Computed values

[DFT-PBEsol] Li3MgAl4 (space group P-4m2), neutral Al-on-Li antisite (next to 8 Al, 2 Li and 2 Mg), 32-atom cell, from the pure elements (remark: doubtful: it relaxed to a cell whose proportions differ from the given one's by over 8%): formation energy = 0.6 eV
[DFT-PBEsol] Si4CGe3 (space group Pmm2), neutral Si vacancy (next to 4 Ge), 32-atom cell, from the pure elements (remark: doubtful: it includes the strain energy of another functional's geometry): formation energy = 1.4 eV
[PET-MAD-S 1.6 (machine-learned potential)] La6YS8 (space group I4/mmm), neutral S vacancy (6-fold site), 30-atom cell, from the pure elements: formation energy = 5.4 eV
[DFT-HSE06] TaNbW2C3 (space group R3m, #160), neutral W-site vacancy (3-fold site), 28-atom cell, from the pure elements (remark: doubtful: it includes the strain energy of another functional's geometry): formation energy = 2.0 eV
[DFT-r2SCAN] InP, neutral O in an interstitial position, 32-atom cell, In-rich: formation energy = -1.2 eV
[DFT-PBEsol] MgRh3B (space group Pm-3m), neutral B interstitial, 35-atom cell, from the pure elements: formation energy = -0.7 eV
[DFT-r2SCAN] Sc6IrAg5 (space group Immm, #71), neutral Ir on the Sc site (next to 6 Ag, 2 Ir and 6 Sc), 24-atom cell, from the pure elements: formation energy = -0.7 eV
[DFT-HSE06] Zn4S3Te (space group R3m), neutral Zn vacancy (site 1 of 4), 32-atom cell, from the pure elements (remark: doubtful: it includes the strain energy of another functional's geometry): formation energy = 3.2 eV
[MACE-MPA-0 (machine-learned potential)] Pd2CuSn (space group P4/mmm, #123), neutral Sn-site vacancy, 32-atom cell, from the pure elements: formation energy = 1.7 eV
[r2SCAN+D3(BJ)] Cu9Al2Ge (space group P4/mmm, #123), neutral Cu-site vacancy (site 1 of 4), 48-atom cell, from the pure elements: formation energy = 0.7 eV
[DFT-PBEsol] LaIrAl6 (space group P4/mmm, #123), neutral native Al interstitial, 32-atom cell, from the pure elements: formation energy = 0.5 eV
[DFT-r2SCAN] In3Al3N4As2 (space group Cm, #8), neutral N-site vacancy (next to 3 Al), 36-atom cell, from the pure elements: formation energy = 0.5 eV
[PET-OMAD-S (machine-learned potential)] La5PSe4 (space group I4/mmm), neutral Se interstitial, 30-atom cell, from the pure elements: formation energy = -0.2 eV
[r2SCAN+rVV10] Tl2ZrS3 (space group P21/m, #11), neutral S-site vacancy (3-fold site), 24-atom cell, from the pure elements: formation energy = 4.0 eV
[DFT-PBEsol] AgAlGeS4 (space group I-4, #82), neutral Al-site vacancy, 35-atom cell, from the pure elements: formation energy = 5.7 eV
[DFT-HSE06] Ge7Si4C3 (space group R3m, #160), neutral Si-site vacancy (site 4 of 4), 42-atom cell, from the pure elements (remark: doubtful: it includes the strain energy of another functional's geometry): formation energy = 2.8 eV
[PET-OMat-S (machine-learned potential)] SnGeSi6 (space group P3m1, #156), neutral Ge on the Si site (site 4 of 6), 32-atom cell, from the pure elements: formation energy = 0.0 eV
[DFT-PBEsol] MgVCo2 (space group P4/mmm, #123), neutral Mg-site vacancy, 32-atom cell, from the pure elements: formation energy = 2.2 eV
[MACE-MPA-0 (machine-learned potential)] K2SrCd2O4 (space group C2/m), neutral O interstitial, 27-atom cell, from the pure elements: formation energy = 0.1 eV
[DFT-PBEsol] Ga3AlSb4 (space group C2221, #20), neutral Ga-site vacancy (site 1 of 2), 32-atom cell, from the pure elements (remark: doubtful): formation energy = 2.2 eV
[SevenNet-l3i5 (machine-learned potential)] Y3TiGa12 (space group P4/mmm, #123), neutral Ga-site vacancy (site 2 of 5), 32-atom cell, from the pure elements: formation energy = 0.5 eV
[PET-OMat-S (machine-learned potential)] Hf3P (space group Cmcm, #63), neutral H in an interstitial position, 24-atom cell, Hf-rich: formation energy = -0.5 eV
[DFT-PBEsol] SrRuIrGa2 (space group I-4m2), neutral Ru-on-Ir antisite, 25-atom cell, from the pure elements: formation energy = 1.0 eV
[DFT-PBEsol] Ga2NAs (space group Pmc21), neutral As-on-Ga antisite (site 2 of 2), 32-atom cell, from the pure elements: formation energy = 1.6 eV
[DFT-r2SCAN] Ga5Al2As5Sb2 (space group P1), neutral As interstitial, 28-atom cell, from the pure elements: formation energy = 3.1 eV
[DFT-r2SCAN] Pd2NiZn (space group P4/mmm, #123), neutral Pd-site vacancy, 32-atom cell, from the pure elements (remark: doubtful): formation energy = 1.2 eV
[DFT-r2SCAN] ScRhPt2 (space group P4/mmm, #123), neutral Pt on the Sc site, 32-atom cell, from the pure elements: formation energy = 4.0 eV
[DFT (LDA)] Y6AsSb5 (space group C2/m, #12), neutral Sb-site vacancy (site 1 of 3), 36-atom cell, from the pure elements (remark: doubtful: it includes the strain energy of another functional's geometry): formation energy = 3.5 eV
[DFT-HSE06] Zr5BN4 (space group I4/m), neutral N vacancy, 30-atom cell, from the pure elements (remark: doubtful: it includes the strain energy of another functional's geometry): formation energy = 3.2 eV
[optB88-vdW] Ta2ReS5Se (space group Cm, #8), neutral S on the Se site, 36-atom cell, from the pure elements (remark: doubtful: it includes the strain energy of another functional's geometry): formation energy = -0.7 eV
[SevenNet-l3i5 (machine-learned potential)] Zr2VS4Te2 (space group Cm), neutral V-on-Zr antisite (4-fold site), 27-atom cell, from the pure elements (remark: doubtful: it includes the strain energy of another functional's geometry): formation energy = 2.0 eV
[DFT-PBEsol] Al6PAsSb4 (space group P1), neutral P interstitial, 48-atom cell, from the pure elements: formation energy = 1.8 eV